| crystal | space group | system | method | result |
|---|---|---|---|---|
| TaRh2Zn | #139 | substitutional mercury impurity at the zinc site, 1/8 substitution | DFT (r2SCAN) | length of lattice vector a 4.104 Å; unit-cell parameter c 6.977 Å; mean distance between the dopant and its 12 nearest neighbours 2.813 Å; per-atom volume change ΔV/V0 1.255 % |
| Ge3SiC4 | #8 | substitutional phosphorus impurity at the carbon site (site 3 of 3), 1/16 substitution | DFT (r2SCAN) | length of lattice vector a 6.557 Å; lattice constant b 6.691 Å; unit-cell parameter c 5.524 Å; mean distance between the dopant and the closest atom 1.854 Å; per-atom volume change ΔV/V0 3.783 % |
| Fe2Pd3Ni | - | (100)-oriented film, approximately 12 Å in thickness, {112}-oriented with respect to the parent tetragonal axes | DFT-PBEsol | length of lattice vector a 3.772 Å; lattice constant b 5.260 Å; mean distance to the closest neighbouring atom 2.530 Å; thickness between the outermost atoms 10.43 Å |
| TaMoS2Te2 | - | nanosheet | DFT (r2SCAN) | length of lattice vector a 3.464 Å; lattice constant b 6.004 Å; thickness between the outermost atoms 3.340 Å |
| Ag7Cu | #225 | - | DFT (r2SCAN) | length of lattice vector a 8.101 Å |
| Sr2LaTe3 | - | (11-20)-oriented film, t_film ≈ 9 Å, surface ∥ parent {110}_cubic | DFT-PBEsol | length of lattice vector a 7.932 Å; lattice constant b 11.41 Å; mean distance to the closest neighbouring atom 3.170 Å; thickness between the outermost atoms 7.268 Å |
| In5P3Sb2 | #5 | - | DFT (r2SCAN) | length of lattice vector a 13.73 Å; lattice constant b 6.163 Å; unit-cell parameter c 9.713 Å |
| PdPt3Ge2 | #26 | - | DFT (r2SCAN) | length of lattice vector a 3.732 Å; lattice constant b 7.604 Å; unit-cell parameter c 6.573 Å; density 14.90 g/cm^3; mean distance to the closest neighbouring atom 2.438 Å; average distance between Pd and its 11 nearest neighbours 2.848 Å |